First-principles data

With GGA-PBE, we obtain for As_Te (next to 3 Sb) in a sheet of BiSbSTe2 (12.5% As doping) (remark: doubtful: the k-mesh, or the interpolation on it, may be too coarse) a net spin magnetic moment per cell of 0.999 μ_B and a largest atomic spin magnetic moment of 0.210 μ_B.
Calculations on CdAlGaSe4 (space group I-4) with GGA-PBEsol yield a polycrystalline transverse sound velocity of 2.032 km s⁻¹ and a Debye temperature Θ_D from the average sound velocity of 229.5 K.
With PBE0, we obtain for ordered SnTe0.75S0.25 (space group Pm-3m) (remark: doubtful: it includes the strain energy of another functional's geometry) an excess enthalpy over a mechanical mixture of Fm-3m SnTe and Fm-3m SnS of 52.90 meV/atom.
With GGA-PBE, we obtain for Pb3STe2 (space group I4/mmm) (remark: doubtful: the gap is so narrow that the bands may be inverted) a harmonic mean of the directional hole effective masses of 0.126 m_0.
With GLLB-SC, we obtain for a sheet of MgZnBr4 (space group C2/m) (2 layers) a calculated energy gap of 5.40 eV.
With PBE0@PBE, we obtain for the (10-10) surface of lonsdaleite (C) (space group P63/mmc) (17.4 Å film, hydrogen-capped) a VBM depth below vacuum of 3.73 eV.
Calculations on ZnPb (space group P4/mmm) with r²SCAN (remark: doubtful: the k-mesh, or the interpolation on it, may be too coarse) yield a N(E) within ~0.4 eV of E_F of 0.416 states/eV per atom.
Calculations on the (0001) surface of corundum-type Ti2O3 (space group R-3c) (6.9 Å film) with GGA-PBEsol yield a surface energy per unit area of 1.84 J m-2.